{"formula": "Mg₂Zn₄Se₄STe", "sg": "Cm", "xc": "MACE-MPA-0 (machine-learned potential)", "Voigt–Reuss–Hill shear modulus [GPa]": 20.67, "E_Hill [GPa]": 54.35, "maximum zone-centre vibrational frequency of the computational cell [cm-1]": 314.9, "enthalpy of mixing ΔH_mix from the Cm end members Mg₂Zn₄Se₅Te and Mg₂Zn₄S₅Te [meV atom⁻¹]": 2.998, "νH": 0.315, "longitudinal wave speed cL in a polycrystal [km/s]": 4.216}
{"formula": "La₄YSe₅", "sg": "I4/m", "xc": "DFT-PBEsol", "atomic volume [Å³/atom]": 26.4}
{"formula": "delafossite copper indium oxide", "case": "In-site Y, 1 in 7", "xc": "DFT-r2SCAN", "substitutional energy [eV]": -4.80}
{"formula": "Hf2Ta2C3", "sg": "C2/m", "case": "(001) surface, 5.3 Å film", "xc": "DFT-HSE06", "remark": "doubtful: it includes the strain energy of another functional's geometry", "surface energy [J m-2]": 2.68}
{"formula": "ScSi₂TaO₈", "sg": "I4̄", "case": "neutral O interstitial, 24-atom cell, from the pure elements", "xc": "SCAN+rVV10", "remark": "doubtful: it includes the strain energy of another functional's geometry", "formation energy E_f [eV]": 2.65}
{"formula": "Pt₂Pd₂Ni₅", "sg": "C2/m", "case": "(100) slab, 10.4 Å film", "xc": "DFT (LDA)", "remark": "doubtful: it includes the strain energy of another functional's geometry", "surface energy [J m-2]": 2.50}
{"formula": "MnCo2Al", "case": "(110) film, about 10 Å thick, with Si for the outermost Al", "xc": "DFT-PBEsol", "⟨dNN⟩ [Å]": 2.382, "thickness t measured between outermost atomic centres [Å]": 8.041, "separation between a replacement atom and the closest atom in the rest of the thin film [Å]": 2.359}
{"formula": "La2PtPd3Al4", "sg": "P-4m2", "case": "Si substituting for Al (site 2 of 3), 1 in 16", "xc": "r2SCAN-L", "electronic density of states near the Fermi level (within about 0.4 eV) [states/eV per atom]": 0.694}
{"formula": "In₃Ga₃SeTe₅", "sg": "Cm", "xc": "HSE06+D3", "a-axis lattice constant [Å]": 18.15, "b lattice parameter [Å]": 4.144, "unit-cell parameter c [Å]": 10.67, "ρ_calc [g/cm3]": 5.417, "⟨dNN⟩ [Å]": 2.626, "conventional unit cell angle β [degrees]": 104.1}
{"formula": "Ba₃YNb₂O₉", "sg": "P3̄m1", "case": "neutral missing Ba atom (site 1 of 2), 30-atom cell", "xc": "DFT-PBEsol", "electronic density of states near the Fermi level (within about 0.4 eV) [states/eV per atom]": 0.000}
{"formula": "Cd₃SnSe₄", "sg": "I4̄2m", "case": "(100) slab, 15.6 Å film", "xc": "DFT-r2SCAN", "E_vac − E_CBM [eV]": 5.02}
{"formula": "SnSiGe2", "sg": "Pmc21", "case": "neutral Ge-on-Si antisite, 32-atom cell", "xc": "DFT-r2SCAN", "computed HOMO-LUMO energy gap ΔEHL [eV]": 0.072}
{"formula": "Sc₈C₂O", "sg": "C2/m", "case": "(110) slab, 5.6 Å film", "xc": "DFT-r2SCAN", "WF [eV]": 3.04}
{"formula": "TiMoAl₄", "sg": "I4̄m2", "case": "neutral missing Al atom (next to 8 Al and 4 Mo), 48-atom cell", "xc": "DFT-PBEsol", "remark": "doubtful: it relaxed to a cell whose proportions differ from the given one's by over 8%", "electronic density of states near the Fermi level (within about 0.4 eV) [states/eV per atom]": 0.630}
{"formula": "vanadium(III) chloride", "sg": "P3̄1m", "case": "neutral missing vanadium atom, 24-atom cell, V-rich", "xc": "MS1", "remark": "doubtful: it includes the strain energy of another functional's geometry", "formation energy E_f [eV]": 6.84}
{"formula": "ScIn₃Ga₂N₆", "sg": "P3m1", "case": "neutral Sc-on-Ga antisite defect (site 1 of 2), 36-atom cell", "xc": "DFT-r2SCAN", "average outward displacement of the defect's nearest neighbors [Å]": 0.102, "max. displacement of host atoms [Å]": 0.119}